First-principles data

We ran PBEsol on Na2ZnHfO4 in C2/m (remark: doubtful) and found that its orientationally averaged effective hole mass (harmonic average) is 1.265 m_0. We ran vdW-DF-C09 on Hf2ZrSSe5 in P3m1 and found that its orientationally averaged effective hole mass (harmonic average) is 0.300 m_0.